DFT results

Q: What does MACE-MPA-0 (machine-learned potential) give for YGaCO (R-3m) (with the lattice vectors of YAlCO)?
A: The minimum optical phonon frequency ω_min at the Γ point (imaginary modes negative) is 75.12 cm^-1.

Task: estimate the LDA result for CuAlI4 (I-4).
Answer: computed band gap 2.54 eV

Task: estimate the PBEsol result for MgSc2HfN4 (P2/m) (ε_[100] = +2%, uniaxial).
Answer: volume 11.2 Å3/atom

Q: What does PBEsol+SOC give for CoNi2Cu (P4/mmm)?
A: The magnetic moment is 0.68 μB per atom.

Q: What does sX-LDA give for β-gallium(II) sulfide?
A: The computed band gap is 1.88 eV.
In experiments on it, the band gap is 2.5 eV.

Task: estimate the r²SCAN result for Cr3SnGe2 (P6/mmm).
Answer: D(E) averaged from about 0.2 eV below to about 0.2 eV above EF 0.806 states/eV per atom

Q: What does r²SCAN+D3(BJ) give for Hf2GeS4Se2 (Cm) (ε_[010] = -0.5%, uniaxial) (remark: without LO-TO splitting)?
A: The ω_max(Γ) is 361 cm^-1.

Q: What does r²SCAN give for YAl3O6 (R3) (ε_[0001] = +0.75%, uniaxial)?
A: The unit cell dimension a is 5.015 angstrom, the unit cell dimension c is 13.29 angstrom, the crystal density is 4.576 g/cm^3, the ⟨dNN⟩ is 1.904 angstrom, the minimum first-shell distance around Al is 1.852 angstrom and the longest Al–neighbour distance in the first coordination sphere is 1.982 angstrom.